First-principles data

Q: What does r2SCAN+rVV10 give for a Hf atom (bonded to 4 F, and to N of the surface) of intact adsorbed HfF4 on clean (100)-oriented TiN surface (coverage 0.86 per nm²)?
A: The bond length Hf-F is 2.01 Å, the bond length Hf-N (to the surface) is 1.96 Å and the height above the adsorbate-free surface's top heavy atom is 2.0 Å.